## amorphous phase of Ru<sub>35</sub>W<sub>65</sub>, prepared by the melt-quenching technique
PBEsol results
remark: one sample is partly crystalline; a learned potential made the glass
shortest Ru–Ru distance: 2.43 Å
smallest distance between ruthenium and tungsten atoms: 2.40 Å
shortest W–W distance: 2.44 Å